PBE gives a 2D form of CdSc₂Se₄ (two layers, parallel, Se over Sc) an electron affinity χ of 4.1 eV.

PBE predicts that a 2D form of zirconium disulfide has an ionization potential of 6.4 eV.

PBEsol gives MnFeCo₂ (Immm) a magnetization M of 2.1 μ_B/atom.

LDA predicts that Ti₄CN (I4̄m2) has a density of states within about 0.4 eV of the Fermi energy of 0.595 states/eV per atom.

r2SCAN+D3(BJ) gives a 2D form of calcium chloride an electron affinity χ of 2.2 eV.

PBE gives Cd₂Zn₂Se₂TeS (P3m1) (2 + 2 superlattice) an effective mass of electrons of 0.09 m₀.

PBEsol gives AlGaP₂ (P4̄m2) (4 + 4 superlattice) an atomic volume of 20 A^3/atom.

PBE predicts that TaVC (P3m1) has an atomic volume of 13 A^3/atom.

AM05 gives Ti₂TaNbSi₂Ge₂ (Pmm2) (1 + 1 superlattice) a density of states within about 0.4 eV of the Fermi energy of 0.504 states/eV per atom.

SevenNet-l3i5 (machine-learned potential) gives NiPdAgSn (P4/mmm) (2 + 2 superlattice) (remark: doubtful: it relaxed to a cell whose proportions differ from the given one's by over 8%) an atomic volume of 16 A^3/atom.

r2SCAN+rVV10 predicts that Pd₂SiGe (Pmc2₁) (1 + 1 superlattice) has a density of states within about 0.4 eV of the Fermi energy of 0.259 states/eV per atom.

PBEsol gives Nb2TiMoN4 (P-3m1) (1 + 1 superlattice) a density of states within about 0.4 eV of the Fermi energy of 0.465 states/eV per atom.